Calculated properties

With PET-OMAD-S (machine-learned potential), we obtain for antifluorite magnesium stannide (Fm-3m) a shear modulus (Hill average) of 21.90 GPa, a Young's modulus (Hill average) of 56.61 GPa, an elastic constant C11 of 69.25 GPa, an elastic constant C12 of 33.57 GPa, an elastic constant C44 of 25.12 GPa and a highest zone-centre vibration of the computed cell of 259.7 cm⁻¹. In experiments on it, the shear modulus is 34.2 GPa (Voigt average from measured stiffnesses), the C11 is 82.4 GPa (300 K), the C12 is 20.8 GPa and the C44 is 36.6 GPa.